Calculated properties

DFT (r2SCAN) gives the La-Mg-Ir-Au compound La2Mg4IrAu in Amm2, #38 a permittivity at 633 nm (ε1) of -2.9 and a permittivity at 633 nm (ε2) of 22.
DFT (r2SCAN) gives the Ca-Mg compound Ca3Mg in Pm-3m, #221 a permittivity at 633 nm (ε1) of -11 and a permittivity at 633 nm (ε2) of 5.3.
DFT (r2SCAN) predicts that the Ba-Mg-In-Sn compound Ba2Mg4In3Sn in P-4m2, #115 has a permittivity at 633 nm (ε1) of -1.1 and a permittivity at 633 nm (ε2) of 16.
DFT (r2SCAN) gives lanthanum gold indium germanide (La2Au4InGe3) in P-4m2, #115 a permittivity at 633 nm (ε1) of -1.1 and a permittivity at 633 nm (ε2) of 23.
DFT (r2SCAN) predicts that ZrTaMn4 in R3m has a permittivity at 633 nm (ε1) of 3.8 and a permittivity at 633 nm (ε2) of 26.
DFT (r2SCAN) predicts that the Ca-Pd-Au-In compound Ca2Pd2Au5In in P4/mbm, #127 has a permittivity at 633 nm (ε1) of -10 and a permittivity at 633 nm (ε2) of 11.
DFT (r2SCAN) gives Ti4GaSi in P4/mcc a permittivity at 633 nm (ε1) of 1.3 and a permittivity at 633 nm (ε2) of 22.
DFT (r2SCAN) predicts that the Ta-Co-Zn compound TaCoZn in Cmcm, #63 has a permittivity at 633 nm (ε1) of 7.7 and a permittivity at 633 nm (ε2) of 29.
DFT (r2SCAN) predicts that the Mg-Au-In compound Mg3Au2In in Pmc2_1, #26 has a permittivity at 633 nm (ε1) of -21 and a permittivity at 633 nm (ε2) of 15.
DFT (r2SCAN) gives the Rh-Pt-Ga compound Rh3PtGa in C2/c, #15 a permittivity at 633 nm (ε1) of -18 and a permittivity at 633 nm (ε2) of 33.
DFT (r2SCAN) gives the Ba-Ca-Mg-Ga compound BaCa2Mg2Ga2 in R-3m, #166 a permittivity at 633 nm (ε1) of 2.9 and a permittivity at 633 nm (ε2) of 19.
DFT (r2SCAN) predicts that LaMnRuGe2 in I-4m2 has a permittivity at 633 nm (ε1) of 3.4 and a permittivity at 633 nm (ε2) of 18.